compound, space group, system, theory, remark, result
4H-SiC, P63mc, "Pd on Si's site, 4H polytype, hexagonal (h) Si site, charge +2", HSE06 hybrid DFT, "from a small supercell, whose images affect the defect strongly", on-site force constant of Pd along the softest direction 16.2 eV/Å²; intermediate principal on-site spring constant k_mid of palladium 16.6 eV/Å²; Pd self-force constant along the stiffest principal axis 16.6 eV/Å²
ZrS2-supported ZrSSe layer (S-Zr-Se bottom to top) in AbC AbC registry, -, "sites lettered from the bottom, anions in capitals, strained to a common lattice", optB86b-vdW, not checked against measurements; sensitive to the choice of valence shells, interlayer separation measured between the facing planes of atoms 2.922 Å
"loss of one F atom from adsorbed IrF4 to the Ir(100) surface, leaving IrF3* and F*", -, -, optB88-vdW//rev-vdW-DF2, the same calculation in rev-vdW-DF2 missed its lab check, "forward barrier Ea,fwd, referenced to the adsorbed reactant 0.35 eV"
HfO2, Pca21, "Sr on Hf's site next to interstitial H, charge -3, C1 symmetry, local vibrational mode: the 2nd highest of 3", r2SCAN meta-GGA, -, harm. freq. 1291 1/cm; harmonic wavenumber with deuterium substituted for the hydrogen atom of the defect 935 1/cm
CH3CH(CH3)NCHCH3 adsorbed on Co/Si-terminated CoSi2(110), -, -, optB88-vdW//rev-vdW-DF2, the same calculation in rev-vdW-DF2 missed its lab check, "adsorption energy E_ads (negative = bound) -1.84 eV; formation energy relative to CH4(g), NH3(g) and H2(g) 2.64 eV"
cubic Sc2O3, Ia-3, "F on O's site, net spin 0 μB at charge +1 and 1 μB at charge 0", HSE06 hybrid DFT, "from an extrapolated curve; such barriers missed their lab check, and real ones can be far lower", "height of the crossing point above the initial-state minimum in the configuration coordinate diagram, electron capture at q = +1 0.13 eV; Marcus barrier height for electron trapping at the defect with charge +1 0.14 eV"
B4 zinc(II) oxide, -, "(N(O)–S(O)) defect complex, charge +2, spin 1/2, about C1 symmetry, nucleus: Zn with 3 O at 1.91 to 1.95 Å and 1 S at 2.38 Å, 3.3 Å from the atom with the most spin", PBEsol on HSE06 geometries, the isotropic part lacks core polarization, isotropic hyperfine coupling constant of ⁶⁷Zn -4.19 MHz; axial hyperfine parameter b(⁶⁷Zn) (where A∥ = a + 2b) 3.05 MHz
Hf0.5Zr0.5O2/SiO2/Si(001), -, "interstitial H (charge +1; 1.2 Å into the amorphous SiO2 from the SiO2/Hf0.5Zr0.5O2 interface nearest the channel's lower face; nearest its centre are H at 0.0 Å, O at 1.0 Å and O at 2.1 Å) in a stack", PBEsol on HSE06 geometries, atoms' shifts narrowly missed their lab check; one small model of the interface, "initial-state O 1s core-electron binding energy shift (ΔCEBE) induced by the defect on one atom lying 3.0 Å from its centre, the higher in value of 2 classes at that radius 0.52 eV; defect-induced O 1s core-level binding-energy shift without final-state effects, for an individual atom 3.2 Å from the defect centre 0.21 eV; defect-induced O 1s core-level binding-energy shift without final-state effects, for an individual atom 3.3 Å from the defect centre 0.40 eV; defect-induced O 1s core-level binding-energy shift without final-state effects, for an individual atom 3.5 Å from the defect centre 0.42 eV"
amorphous InGaZnO4 of low density (5.24 g/cm³), -, "Ga atom (neighbours O at 1.83, 1.83 and 1.84 Å; nearest metal Zn at 2.89 Å; 1.68 Å from the defect) with the most spin in its sphere at an O vacancy with one H 2.5 Å away (charge 0; as H on metal; the missing O was bonded to 1 Ga and 2 Zn; the metals nearest to the vacant site are Ga at 1.7 Å, Zn at 1.8 Å, Zn at 2.2 Å, Ga at 3.5 Å and Zn at 3.6 Å)", HSE06 on r2SCAN geometries, a learned potential made the glass; this form is never the stable one in HSE06, s contribution to the local spin moment in the PAW sphere 0.058 electrons; p-orbital spin population in the atom's PAW sphere 0.091 electrons; d-orbital spin population in the atom's PAW sphere 0.012 electrons
diamond cubic Si, Fd-3m, "interstitial Ta, charge +2, 3 unpaired electrons, no free-carrier scattering", r2SCAN + T-matrix and Boltzmann transport, this method missed its lab check on dopants that give free carriers; leaves out scattering by the defect's spin or reorientation, "lattice thermal conductivity κL (300 K, 1e17 defects/cm³) 164 W/m·K; lattice thermal conductivity κL (300 K, 1e18 defects/cm³) 154 W/m·K; phonon contribution to the thermal conductivity at 300 K with 1 × 10¹⁹ defects per cm³ 113 W/m·K; phonon thermal conductivity at 300 K and a defect density of 1 × 10²⁰ cm⁻³ 47.8 W/m·K"
hexagonal lanthanum(III) oxide, -, "(Y(La)–H(i)) defect complex, charge 0, spin 1/2, about Cs symmetry, nucleus: La with 7 O at 2.36 to 2.76 Å, 4.81 Å from the atom with the most spin, mean of 2 alike", HSE06 hybrid DFT, this charge is never the stable one; the isotropic part lacks core polarization, isotropic HFCC for lanthanum-139 23.2 MHz; b(¹³⁹La) (A∥ = a_iso + 2b) 3.64 MHz
the reaction cyclo[CH(O)CHCHCHCHCH]* → cyclo[CCHCH(O)CHCHCH]* + H* on W(110), -, -, rev-vdW-DF2, not checked against measurements, "reaction energy E_rxn, non-interacting separate adsorbates -0.52 eV"